Simulation summary

[r2SCAN + SOC] Ba2MgUO6 [Fm-3m] (remark: The undoped crystal's own electrons and holes change the coefficient by 10 μV/K or more up to 10¹⁸ per cm³ at 900 K, and the second set's often at heavier doping and lower temperature too. Those values hang on the gap, and on giving electrons and holes the same relaxation time. r2SCAN usually makes a gap too narrow. HSE06 gives these bands a gap of 3.63 eV; The electrons are so heavy that they may hop rather than move in bands, which the calculation assumes): S (undoped, 900 K) = 1183 uV/K
[r²SCAN] La4IrAg3 intermetallic [P4/mmm, #123], recoil-free γ-ray resonance absorption by iridium-193: Mössbauer quadrupole splitting of iridium = -0.18 mm/s
[r²SCAN] Cr2ZrO8 (chromium zirconium oxide) [Pmn21, #31]: root-mean-square displacement of oxygen atoms along a at 298 K = 0.159 Å, rms displacement u_rms of O along [010] at T = 298 K = 0.185 Å, rms thermal displacement of O atoms parallel to c at 298 K = 0.189 Å
[r²SCAN] TiIrZn intermetallic [P-3m1, #164], recoil-free γ-ray resonance absorption by iridium-193: Mössbauer quadrupole splitting of iridium = 0.81 mm/s, electric field gradient Vzz at Ir = 5.26 ×10²¹ V/m², EFG asymmetry (Ir) = 0.00
[r²SCAN] Hf2Pd3Au3 intermetallic [R32, #155], recoil-free γ-ray resonance absorption by gold-197: Mössbauer quadrupole splitting of gold = -2.44 mm/s, electric field gradient Vzz at Au = -23.0 ×10²¹ V/m², EFG asymmetry (Au) = 0.02
[HSEsol] hexagonal CuS: magnetic moment = 0.00 μB per atom
[r2SCAN + SOC] Ca3EuBr8 (calcium europium bromide) [R-3m, #166]: orbital moment of Eu for c-axis magnetisation = -0.008 μB, mL(Eu) with spins along the a direction = -0.008 μB
[r2SCAN with HSE06 band edges] CuAu-ordered Ga2AsP, manganese substituting for gallium, in the growth environment that most promotes this defect: formation energy with the Fermi level at midgap = 0.53 eV